Calculated properties

| formula | space group | theory | single-crystal elastic constant C44 [GPa] | Poisson's ratio from the Hill-averaged bulk and shear moduli | polycrystalline longitudinal sound velocity [km/s] | transverse elastic wave velocity in the polycrystal [km/s] | θ_D^el [K] |
|---|---|---|---|---|---|---|---|
| LiZn2ScSe4 | I-42m | MACE-MPA-0 (machine-learned potential) | 18.78 | 0.339 | 3.818 | 1.886 | 215.6 |
| BaMg2S3 | P-3m1 | PET-OMat-S (machine-learned potential) | 37.01 | 0.262 | 5.393 | 3.061 | 359.0 |
| Rh3Cu | P4/mmm | MACE-MPA-0 (machine-learned potential) | 136.4 | 0.297 | 5.571 | 2.994 | 416.4 |
| Mg4ZnSe5 | R3m | SevenNet-l3i5 (machine-learned potential) | 15.57 | 0.325 | 4.448 | 2.267 | 254.1 |
| Zr3Ni | P4/mmm | EAM (force field) | 65.38 | 0.338 | 4.746 | 2.350 | 292.7 |
| Ag4TeSe5 | I4/m | SevenNet-l3i5 (machine-learned potential) | 10.31 | 0.384 | 3.336 | 1.449 | 172.0 |
| ReAlPb | I4mm | WC | 111.1 | 0.223 | 4.437 | 2.649 | 336.2 |
| Pt9Al2Sn | P-3m1 | PET-OMat-S (machine-learned potential) | 63.08 | 0.342 | 4.174 | 2.047 | 273.9 |